First-principles data

PBE0 gives FeGa3 (P42/mnm) (+1.2% biaxial strain in the (001) plane) a calculated band gap of 1.55 eV.
GGA-PBEsol gives Au1 Bi2 Tl1 (P4/mmm) a calculated band gap of 0.00 eV.
LAK gives As2 Ga7 P5 (R3m) (biaxially strained by -1.5% in the (10-10) plane) a calculated band gap of 1.77 eV.
HSE06@PBE predicts that ordered Sn0.5Ge0.5O2 (Cmmm) (uniaxially strained by +4.5% along [100]) has a calculated band gap of 2.45 eV.
HSE06@PBE predicts that InGaAl2N4 (Cm) has a calculated band gap of 2.73 eV.
GGA-PBE predicts that an ultrathin sheet of Sn1 Te2 Zn1 (+3% in-plane biaxial strain) has a calculated band gap of 0.88 eV.
HSE06 hybrid DFT gives Al1 O6 Sc1 Y2 (P-6m2) (under 3 GPa) a calculated band gap of 4.92 eV.
mBJ gives AgHgSbS3 (Cc) a calculated band gap of 1.64 eV.